Simulation summary

Mg2TaWO6 (#146)
functional: r2SCAN+U shifted to the HSE06 gap
calculated onset–gap separation (E_onset − E_gap): 0.03 eV
optical absorption edge at 10 μm⁻¹ (direct transitions only): 2.47 eV
direct-transition absorption coefficient α(589 nm): 0.00 per μm
limiting efficiency of a 0.5-micrometre-thick solar cell based on the direct absorption spectrum: 12.8 %

TlIn2GaBr4 (#10)
functional: r2SCAN+rVV10 shifted to the HSE06 gap
calculated onset–gap separation (E_onset − E_gap): 0.17 eV
optical absorption edge at 10 μm⁻¹ (direct transitions only): 2.93 eV
direct-transition absorption coefficient α(589 nm): 2.8 per μm
limiting efficiency of a 0.5-micrometre-thick solar cell based on the direct absorption spectrum: 22.3 %

InAl4S7 (#31)
functional: r2SCAN shifted to the HSE06 gap
calculated onset–gap separation (E_onset − E_gap): 0.03 eV
optical absorption edge at 10 μm⁻¹ (direct transitions only): 2.77 eV
direct-transition absorption coefficient α(589 nm): 4.1 per μm
limiting efficiency of a 0.5-micrometre-thick solar cell based on the direct absorption spectrum: 17.3 %

Sr2AuN (#166)
functional: r2SCAN shifted to the HSE06 gap
calculated onset–gap separation (E_onset − E_gap): 0.03 eV
optical absorption edge at 10 μm⁻¹ (direct transitions only): 2.08 eV
direct-transition absorption coefficient α(589 nm): 11 per μm
limiting efficiency of a 0.5-micrometre-thick solar cell based on the direct absorption spectrum: 31.6 %